First-principles data

| Formula | Space group | System | Theory | Remark | Result |
|---|---|---|---|---|---|
| PtNi₂Cu₄ | R3m | Co at the Cu position (next to 6 Cu, 3 Ni and 3 Pt), 25% Co substitution | rev-vdW-DF2 | - | density of states within about 0.4 eV of the Fermi energy 0.885 states/eV per atom; spin polarization P close to the Fermi level -32.04 %; total spin magnetic moment of the cell 2.175 μB; maximum local spin moment 1.712 μB |
| V₅Co | Cmmm | neutral C interstitial, periodic cell with 36 atoms | DFT-PBEsol | - | density of states within about 0.4 eV of the Fermi energy 1.046 states/eV per atom |
| V₈W₅ | R3̄m | - | DFT-PBEsol | - | density of states within about 0.4 eV of the Fermi energy 0.909 states/eV per atom |
| ThSi2-type YSi₂ | - | Zr at the Y position, 1 in every 10 substituted | rev-vdW-DF2 | - | density of states within about 0.4 eV of the Fermi energy 0.428 states/eV per atom |
| SrNiSn₂Ge | I4mm | - | HSE03 | - | density of states within about 0.4 eV of the Fermi energy 0.280 states/eV per atom |
| Sr₃TaAl₂O₉ | P3̄m1 | Si at the Al position, 1 in every 6 substituted | hybrid DFT (HSE06) | - | density of states within about 0.4 eV of the Fermi energy 0.268 states/eV per atom |
| C11b Cr₂Al | I4/mmm | Ni at the Al position, 11.1% Ni substitution | GAM | - | density of states within about 0.4 eV of the Fermi energy 0.925 states/eV per atom |
| CoNi₂Cu₂ | P3̄m1 | Mn at the Co position, 1 in every 7 substituted | HSEsol | doubtful: the cells may be in different spin or electronic states, so their differences needn't come from the stated change | density of states within about 0.4 eV of the Fermi energy 0.284 states/eV per atom; spin polarization P close to the Fermi level -26.05 %; total spin magnetic moment of the cell 27.04 μB; maximum local spin moment 3.882 μB |
| EuZn₂Sb₂ | P3̄m1 | Cu at the Zn position, 1 in every 12, with -2% equibiaxial strain parallel to (0001) in the ordered crystal's frame | DFT-PBEsol | - | density of states within about 0.4 eV of the Fermi energy 1.425 states/eV per atom; spin polarization P close to the Fermi level 95.51 %; total spin magnetic moment of the cell 41.13 μB; maximum local spin moment 6.761 μB |
| VW₂GeSi₅ | I4mm | - | hybrid DFT (HSE06) | - | density of states within about 0.4 eV of the Fermi energy 0.203 states/eV per atom |
| Ti₃AlC | C2/m | Sb at the Ti position, 1 in every 21 substituted | hybrid DFT (HSE06) | - | density of states within about 0.4 eV of the Fermi energy 0.469 states/eV per atom |
| Ti₄BiN₂S | P6̄m2 | - | DFT (LDA) | - | density of states within about 0.4 eV of the Fermi energy 0.527 states/eV per atom |